formula	symmetry	method	result	measured
CdClHO	R-3m	r²SCAN+rVV10	bulk modulus 32 GPa	-
FeSi-type OsSi	-	DFT-r2SCAN	volumetric mass density 13.47 g/cm3; cohesive energy per atom 6.77 eV per atom	density = 13.71 g/cm³ (FeSi type)
Hg2InLiTe4	I-42m	r²SCAN+rVV10	cell volume per atom 33.6 A^3/atom	-
Ti2CBr2	R-3m	r²SCAN+rVV10	cell volume per atom 17.2 A^3/atom	-